Simulation summary

1. InAlPSb (P3m1), (11-20) surface, 4.3 Å film: DFT-PBE mean nearest-neighbour distance 2.463 Å, geometric slab thickness excluding atomic radii 3.283 Å, minimum nearest-neighbour distance 2.317 Å
2. LiInO2 (I41/amd), (110) surface, 6.1 Å film: DFT-r2SCAN mean nearest-neighbour distance 1.938 Å, geometric slab thickness excluding atomic radii 4.562 Å, minimum nearest-neighbour distance 1.872 Å
3. L10 FeNi (P4/mmm), (110) surface, 10.5 Å thick: DFT-PBEsol mean nearest-neighbour distance 2.448 Å, geometric slab thickness excluding atomic radii 8.718 Å, minimum nearest-neighbour distance 2.426 Å
4. RuRh2Co2 (I4/mmm), (110) surface, 7.5 Å film: DFT-PBEsol mean nearest-neighbour distance 2.431 Å, geometric slab thickness excluding atomic radii 5.566 Å, minimum nearest-neighbour distance 2.300 Å
5. AlP, (110) film, around 8 angstroms thick, outermost phosphorus swapped out for antimony: DFT-PBE mean nearest-neighbour distance 2.413 Å, thickness between the outermost atoms 7.109 Å, separation between a replacement atom and the closest atom in the rest of the thin film 2.582 Å
6. ZnS, (10-10) film, about 10 Å thick, with Se for the outermost S: DFT-PBE mean nearest-neighbour distance 2.345 Å, thickness between the outermost atoms 8.571 Å, separation between a replacement atom and the closest atom in the rest of the thin film 2.344 Å
7. tetragonal PdPtSi (I4̄m2), (100) surface, 10.1 Å thick: DFT-PBEsol mean nearest-neighbour distance 2.414 Å, geometric slab thickness excluding atomic radii 8.080 Å, minimum nearest-neighbour distance 2.385 Å
8. C49-TiSi₂, (001) surface, 3.6 Å thick: DFT-PBE mean nearest-neighbour distance 2.457 Å, geometric slab thickness excluding atomic radii 2.027 Å, minimum nearest-neighbour distance 2.370 Å
9. hexagonal NbTa₂N₃ (P6̄2m), (101̄0) surface, 9.0 Å thick: DFT-PBEsol mean nearest-neighbour distance 2.029 Å, geometric slab thickness excluding atomic radii 8.054 Å, minimum nearest-neighbour distance 1.961 Å
10. monoclinic AlB₃P₄ (C2/m), sheet, 1L nanosheet: rVV10 mean nearest-neighbour distance 1.938 Å, thickness between the outermost atoms 3.621 Å, length of lattice vector a 6.625 Å, b 11.43 Å
11. hexagonal BN (P6̄m2), sheet, number of layers: 4: rev-vdW-DF2 mean nearest-neighbour distance 1.450 Å, thickness between the outermost atoms 9.846 Å, average layer spacing d_avg 3.282 Å
12. In2GaAs2Sb (P3m1), (11-20) surface, 6.5 Å film: DFT-PBEsol mean nearest-neighbour distance 2.580 Å, geometric slab thickness excluding atomic radii 5.245 Å, minimum nearest-neighbour distance 2.438 Å
13. monoclinic AlGaSb₂ (Cm), (010) surface, 8.2 Å thick: DFT-PBE mean nearest-neighbour distance 2.770 Å, geometric slab thickness excluding atomic radii 6.125 Å, minimum nearest-neighbour distance 2.698 Å
14. orthorhombic MoW₂ (Fmmm), (001) surface, 20.0 Å thick: DFT-PBEsol mean nearest-neighbour distance 2.689 Å, geometric slab thickness excluding atomic radii 17.64 Å, minimum nearest-neighbour distance 2.648 Å
15. PbCdSSe (R3m), (11-20) surface, 4.0 Å film: DFT-r2SCAN mean nearest-neighbour distance 2.594 Å, geometric slab thickness excluding atomic radii 2.199 Å, minimum nearest-neighbour distance 2.532 Å
16. monoclinic In₂ZrHf (P2₁/m), (010) surface, 10.2 Å thick: DFT-PBEsol mean nearest-neighbour distance 2.894 Å, geometric slab thickness excluding atomic radii 8.671 Å, minimum nearest-neighbour distance 2.752 Å
17. monoclinic PtSn₃Se₈ (C2/m), sheet, 1L nanosheet: rev-vdW-DF2 mean nearest-neighbour distance 2.618 Å, thickness between the outermost atoms 3.247 Å, length of lattice vector a 7.628 Å
18. monoclinic Al₂InAsSb₂ (Cm), (010) surface, 6.6 Å thick: DFT-r2SCAN mean nearest-neighbour distance 2.556 Å, geometric slab thickness excluding atomic radii 5.076 Å, minimum nearest-neighbour distance 2.419 Å
19. cubic NiPtSi (F4̄3m), (110) surface, 7.8 Å thick: DFT-PBE mean nearest-neighbour distance 2.369 Å, geometric slab thickness excluding atomic radii 5.980 Å, minimum nearest-neighbour distance 2.344 Å
20. monoclinic In₃Se₂S (Cm), sheet, number of layers: 2: PBE+D3(BJ) mean nearest-neighbour distance 2.603 Å, thickness between the outermost atoms 13.68 Å, average layer spacing d_avg 8.243 Å
21. tetragonal Ti₃Hf (P4/mmm), (110) surface, 8.5 Å thick: DFT-PBE mean nearest-neighbour distance 2.761 Å, geometric slab thickness excluding atomic radii 6.662 Å, minimum nearest-neighbour distance 2.704 Å
22. hexagonal GaGdMg (P6̄2m), (101̄0) surface, 18.8 Å thick: DFT-PBEsol mean nearest-neighbour distance 2.873 Å, geometric slab thickness excluding atomic radii 17.60 Å, minimum nearest-neighbour distance 2.763 Å
23. hexagonal CaCdAsCl (P6̄m2), (112̄0) surface, 4.7 Å thick: DFT-PBE mean nearest-neighbour distance 2.629 Å, geometric slab thickness excluding atomic radii 3.201 Å, minimum nearest-neighbour distance 2.587 Å
24. monoclinic Pt₃S₂Se₄ (C2/m), sheet, 1L nanosheet: PBE+D3(BJ) mean nearest-neighbour distance 2.457 Å, thickness between the outermost atoms 2.683 Å, length of lattice vector a 3.645 Å, b 18.96 Å
25. Ni (Fm-3m), (111) surface, 13.8 Å film: DFT (LDA) mean nearest-neighbour distance 2.411 Å, geometric slab thickness excluding atomic radii 11.82 Å, minimum nearest-neighbour distance 2.403 Å
26. InGaZnO4 (R3m), (11-20) surface, 6.6 Å film: DFT-PBEsol mean nearest-neighbour distance 1.936 Å, geometric slab thickness excluding atomic radii 5.240 Å, minimum nearest-neighbour distance 1.851 Å
27. TiO2-II (Pbcn), (010) surface, 5.6 Å film: DFT-r2SCAN mean nearest-neighbour distance 1.835 Å, geometric slab thickness excluding atomic radii 4.329 Å, minimum nearest-neighbour distance 1.808 Å
28. FeNi₃, (111) film, around 8 angstroms thick, outermost nickel swapped out for cobalt: DFT-PBEsol mean nearest-neighbour distance 2.419 Å, thickness between the outermost atoms 5.976 Å, separation between a replacement atom and the closest atom in the rest of the thin film 2.403 Å
29. AlMoB MAB phase, (001) surface, 4.6 Å thick: DFT-r2SCAN mean nearest-neighbour distance 2.136 Å, geometric slab thickness excluding atomic radii 3.200 Å, minimum nearest-neighbour distance 1.746 Å
30. orthorhombic Ta₂O₅ (Cmmm), (010) surface, 13.1 Å thick: DFT-r2SCAN mean nearest-neighbour distance 1.931 Å, geometric slab thickness excluding atomic radii 11.03 Å, minimum nearest-neighbour distance 1.882 Å
31. tetragonal AlGaLa₂O₆ (I4/m), (100) surface, 5.4 Å thick: DFT-PBEsol mean nearest-neighbour distance 1.949 Å, geometric slab thickness excluding atomic radii 4.709 Å, minimum nearest-neighbour distance 1.806 Å
32. monoclinic Mo₃WS₈ (Cm), sheet, number of layers: 2: PBE+D3(BJ) mean nearest-neighbour distance 2.402 Å, thickness between the outermost atoms 9.179 Å, average layer spacing d_avg 6.035 Å